Calculated properties

HSE06 hybrid DFT run on alpha-Al₂O₃ in R3̄c, Cd_Al, charge +1, spin 1, about C3 symmetry, nucleus: O with 3 Al at 1.84 to 1.96 Å and 1 Cd at 2.04 Å, 2.8 Å from the atom with the most spin, mean of 3 alike finished: isotropic ¹⁷O hyperfine constant A_iso = -13.0 MHz, ¹⁷O dipolar hyperfine coupling T (A∥ = a_iso + 2T) = -19.9 MHz, ¹⁷O NQCC = -4.94 MHz, electric field gradient asymmetry parameter = 0.59, site spin magnetisation (Voronoi-cell integration) = 0.225 electrons, Ns↑ − Ns↓ in the atom's PAW sphere = 0.005 electrons
DD-PBE0 on HSE06 geometries run on monoclinic HfO2 in P21/c, Ti on Hf's site next to Zr on Hf's site, charge +1, spin 1/2, about C1 symmetry, nucleus: O with 1 Zr at 2.03 Å and 2 Hf at 2.07 to 2.15 Å, 2.75 Å from the atom with the most spin finished: isotropic ¹⁷O hyperfine constant A_iso = -5.94 MHz, ¹⁷O dipolar hyperfine coupling T (A∥ = a_iso + 2T) = -6.78 MHz, ¹⁷O NQCC = 0.88 MHz, site spin magnetisation (Voronoi-cell integration) = 0.038 electrons
r2SCAN on HSE06 geometries run on baddeleyite (ZrO₂), Cl_O–Hᵢ, charge +1, spin 1/2, on the O site with 3 Zr at a mean 2.09 Å, about C1 symmetry, nucleus: O with 4 Zr at 2.14 to 2.27 Å, 2.2 Å from the atom with the most spin (remark: this charge is never the stable one; in a test radical the isotropic part was over 25% off the all-electron value) finished: isotropic ¹⁷O hyperfine constant A_iso = -0.33 MHz, ¹⁷O dipolar hyperfine coupling T (A∥ = a_iso + 2T) = -2.59 MHz
DD-PBE0 on HSE06 geometries run on HfZrO₄ in Pc, La_Zr–Y_Zr, polar orthorhombic phase, Hf and Zr in alternate (001) planes, charge -1, spin 1/2, about C1 symmetry, nucleus: O with 1 Hf at 2.06 Å, 1 O at 2.12 Å, 1 Y at 2.23 Å and 1 La at 2.29 Å, with the most spin (remark: this charge is never the stable one) finished: isotropic ¹⁷O hyperfine constant A_iso = -53.6 MHz, ¹⁷O dipolar hyperfine coupling T (A∥ = a_iso + 2T) = -87.7 MHz, ¹⁷O NQCC = -9.50 MHz, site spin magnetisation (Voronoi-cell integration) = 0.538 electrons
r2SCAN on HSE06 geometries run on alpha-quartz SiO2 in P3221, S on O's site next to Sn on Si's site, charge +3, spin 1/2, about C1 symmetry, nucleus: O with 2 Si at 1.59 to 1.63 Å, 3.91 Å from the atom with the most spin (remark: in a test radical the isotropic part was over 25% off the all-electron value) finished: isotropic ¹⁷O hyperfine constant A_iso = -2.12 MHz, ¹⁷O dipolar hyperfine coupling T (A∥ = a_iso + 2T) = -0.93 MHz
r2SCAN on HSE06 geometries run on rock salt MgO, Pd_Mg, charge +1, spin 1/2, about D4h symmetry, nucleus: O with 1 Pd at 2.05 Å and 5 Mg at 2.12 to 2.19 Å, 2.05 Å from the atom with the most spin, mean of 4 alike (remark: in a test radical the isotropic part was over 25% off the all-electron value) finished: isotropic ¹⁷O hyperfine constant A_iso = -14.2 MHz, ¹⁷O dipolar hyperfine coupling T (A∥ = a_iso + 2T) = -3.58 MHz